Computed values

clean (100)-oriented TiN surface, reaction Mo(CO)6 → Mo(CO)5* + CO* at a full inhibitor layer of ethanol (bound by EtOH → C2H5O* + ½ H2; 6.7 per nm²), less one molecule per cell,, A = 1.78 nm², P = 10 Pa / transition-state theory on rev-vdW-DF2//r2SCAN+rVV10 (remark: not checked against measurements; a product has no bond to the surface, and might desorb; with estimated vibrations) / log10(k_−1/s⁻¹) for the reverse step at 250 °C: 8.8